Compound  Case  Method  Remark  Log10 of the forward rate constant in s⁻¹ (200 °C)  Log10 of the forward rate constant in s⁻¹ (300 °C)  Log10 of the forward rate constant in s⁻¹ (400 °C)
the reaction Ru(C6H6)(chd)* → Ru(cyclo[CCHCHCHCHCH])(chd)* + H* on Ru(0001) precovered with 7.5 H per nm²  1.59 nm² cell, chd: 1,3-cyclohexadiene  harmonic transition-state theory on RPBE//rev-vdW-DF2  may be too fast, as any rise to the separated fragments isn't counted; the reactant is unbound in this method, so this means little  8.3  9.1  9.8